formula & case & method & result \\
\hline
layered hexagonal MgMoN$_{2}$ & positive charge carriers (holes) & PBEsol on HSE06 bands & conductivity mass at 300 K (a) 0.34 m_e; conductivity mass at 300 K (c) 1.0 m_e \\
orthorhombic MgSiN$_{2}$ & positive charge carriers (holes) & PBEsol on HSE06 bands & conductivity mass at 300 K (a) 3.0 m_e; conductivity mass at 300 K (b) 2.0 m_e; conductivity mass at 300 K (c) 1.0 m_e \\